B3 zinc(II) oxide
functional: DFT (PBEsol)
mean electron effective mass: 0.11 electron masses
measured: ZnO (wurtzite, P63mc): electron mass = 0.27 m_e

PtCoGeSi in P2_1, -1.2% uniaxial strain along [100]
functional: DFT (PBE)
lattice constant a: 4.820 Å
lattice constant b: 4.601 Å
lattice constant c: 5.051 Å
density: 10.65 g/cm³
mean distance to the nearest neighbour: 2.398 Å
shortest distance from Pt to its first shell of neighbours: 2.390 Å

CdGeCl6, 2D form
functional: HSE06+D3(BJ)
electron affinity: 4.8 eV

potassium bromide in F-43m
functional: DFT (PBEsol)
static dielectric constant: 3
measured: KBr (Fm-3m): static permittivity = 4.88 (300 K)

SnIn8SiO16 in P-1, at 6 GPa
functional: PBE0@PBE
calculated smallest direct gap: 3.586 eV

SnMn3Ni4O12 in Im-3
functional: PBE+U
largest spin moment on one atom: 3.920 μB

InSc2YN4 in I-4m2
functional: DFT (PBE)
remark: doubtful
mean electronic relative permittivity: 10.51
long-wavelength refractive index (mean over directions): 3.242

Zr2GeSiO8 in Cmm2
functional: rigid-ion Morse (force field)
volume: 11 Å³ per atom

Pt2AgSbO4 in Immm
functional: DFT (PBE)
calculated band gap: 0.0 eV

SiGe in P-6m2
functional: PET-OMat-S (machine-learned potential)
volume: 22 Å³ per atom

TiMgSe3 in Cm
functional: DFT (PBEsol)
volume: 22 Å³ per atom

Ni4PdFe3Mn2 in P4mm
functional: SevenNet-0 (machine-learned potential)
shear modulus (Hill average): 56.41 GPa
Young's modulus (Hill average): 148.4 GPa
elastic constant C11: 192.6 GPa
elastic constant C12: 61.40 GPa
elastic constant C13: 126.3 GPa
elastic constant C33: 255.0 GPa